Computed values

r2SCAN run on inverse Heusler Fe2CoGe, neutral Co vacancy (VCo), Co-rich finished: E_f = 1.01 eV
r2SCAN+rVV10 run on chalcopyrite AgAlTe2, neutral Al vacancy (VAl), Al-rich finished: E_f = 3.29 eV
r2SCAN+rVV10 run on AgMg2InSe4 (I-42m), neutral In vacancy (VIn), In-rich finished: E_f = 4.58 eV
r2SCAN run on Ba2NF (R-3m), neutral F vacancy (VF), F-rich finished: E_f = 6.31 eV